DFT results

r2SCAN with HSE06 band edges run on VNi2Ga on GaN(0001) (remark: this method failed its lab check) finished: Schottky barrier height for electrons = 1.31 eV, Schottky barrier height for holes = 1.84 eV
HSE06 + SOC run on Hg0.125Mg0.875S0.75Se0.25/Hg0.0625Zn0.25Cd0.6875S0.0625Se0.9375 on InP(001) finished: conduction-band offset (Hg0.0625Zn0.25Cd0.6875S0.0625Se0.9375 minus Hg0.125Mg0.875S0.75Se0.25) = -0.756 eV, valence-band offset (Hg0.125Mg0.875S0.75Se0.25 minus Hg0.0625Zn0.25Cd0.6875S0.0625Se0.9375) = -0.822 eV, computed energy gap of Hg0.125Mg0.875S0.75Se0.25 = 2.989 eV, computed energy gap of Hg0.0625Zn0.25Cd0.6875S0.0625Se0.9375 = 1.411 eV
r2SCAN+rVV10 with HSE06 band edges run on B1 HoAs (100) on a cubic InP (100) substrate (remark: this method failed a lab check: a barrier's change between two metals on one substrate; 4f levels left out) finished: Schottky barrier height for electrons = 0.84 eV, Schottky barrier height for holes = 0.54 eV
r2SCAN with HSE06 band edges run on NiGa on ZnS(110) (remark: this method failed a lab check: a barrier's change between two contacts on one III–V crystal; this method failed a lab check: a barrier's change between two nitrides or other such compounds on Si or Ge) finished: Schottky barrier height for electrons = 1.40 eV, Schottky barrier height for holes = 1.96 eV
DFT (r2SCAN) run on Sc2Pt on an AlAs (110) substrate finished: energy per unit interface area = -0.11 J/m²
DFT (r2SCAN) run on ScIr2 on a ZnO (000-1) substrate finished: energy per unit interface area = -2.35 J/m²
DFT (r2SCAN) run on NbAl3 on a 4H-SiC (000-1) substrate finished: energy per unit interface area = 1.76 J/m²
r2SCAN+rVV10 run on Ir(111) on PdSi(011) (MnP structure) finished: interfacial separation = 1.74 Å
HSE06 + SOC run on junction between AlP and In0.125Ga0.875As0.25P0.75, strained to Al0.875Ga0.125P (001) finished: conduction-band offset (In0.125Ga0.875As0.25P0.75 minus AlP) = 0.543 eV, valence-band offset (AlP minus In0.125Ga0.875As0.25P0.75) = -0.853 eV, computed energy gap of AlP = 2.245 eV, computed energy gap of In0.125Ga0.875As0.25P0.75 = 1.936 eV
DFT (r2SCAN) run on Ti3Rh5 on a Si (111) substrate finished: energy per unit interface area = -0.21 J/m²
DFT (r2SCAN) run on amorphous BDyO3 on GaN (remark: a learned potential made the glass) finished: gate insulator density ρ_ins = 5.754 g/cm3, ε_inf (insulator) = 3.087
DFT (r2SCAN) run on Si→S substitution at the NiSi2(001)/Si(001) junction interface, 1.69×10¹⁴ per cm² (remark: a lone dopant may differ; an idealized interface; this method failed its lab check) finished: n-type Schottky barrier ΦBn = 0.21 eV, p-type Schottky barrier height = 0.57 eV
DFT (r2SCAN) run on PtSi on a Ge (111) substrate finished: energy per unit interface area = 0.51 J/m²
DFT (r2SCAN) run on Ni2Si on a CdS (10-10) substrate finished: energy per unit interface area = 1.73 J/m²
r2SCAN+rVV10 run on Cmc21 Cs2Se3(010) on C2/m Al2O3(100) finished: work of separation per unit area = 0.40 J/m², closest atomic contact across the interface = 2.76 Å, interfacial dipole energy = -1.43 eV
r2SCAN+rVV10 run on Pnma NiGe(101) on P212121 GeF2(100) finished: closest atomic contact across the interface = 2.10 Å, interfacial dipole energy = -0.01 eV
DFT (r2SCAN) run on Ti3Cu4 on a SiGe (110) substrate finished: energy per unit interface area = -0.24 J/m²
r2SCAN+rVV10 run on MAX-phase Zr2InN (0001)/cubic MgS (100) interface (remark: this method failed a lab check: work of separation) finished: work of separation per unit area = 1.63 J/m²
r2SCAN+rVV10 run on Cd (0001)–LaPO4 (010) (monazite type) interface (remark: this method failed a lab check: a work of adhesion's change between two substrates) finished: interface separation energy = 0.41 J/m², adhesion work (no more than twice the surface energy of the metal) = 0.41 J/m², contact angle = 97 deg
r2SCAN+rVV10 run on hexagonal CaAgP (10-10)/trigonal SnS2 (0001) interface finished: work of separation per unit area = 0.78 J/m², closest atomic contact across the interface = 2.68 Å, interfacial dipole energy = -1.81 eV
r2SCAN+rVV10 run on monoclinic Co2Al9 (001)/spinel ZnRh2O4 (100) interface finished: closest atomic contact across the interface = 1.82 Å, interfacial dipole energy = -0.62 eV
a dielectric-dependent hybrid + SOC run on junction between KNbO3 and LaGa0.25Sc0.75O3, strained to PrScO3 (001) finished: valence-band offset (KNbO3 minus LaGa0.25Sc0.75O3) = 0.240 eV, computed energy gap of KNbO3 = 2.821 eV, computed energy gap of LaGa0.25Sc0.75O3 = 6.370 eV
r2SCAN+rVV10 with HSE06 band edges run on tetragonal Sn (110) on an α-GaGeTe (0001) substrate (remark: this method failed a lab check: a barrier's change between two metals on one substrate) finished: Schottky barrier height for electrons = 0.49 eV, Schottky barrier height for holes = 0.31 eV
r2SCAN with HSE06 band edges run on RuB2 on Si(110) (remark: this method failed its lab check) finished: Schottky barrier height for electrons = 0.60 eV, Schottky barrier height for holes = 0.52 eV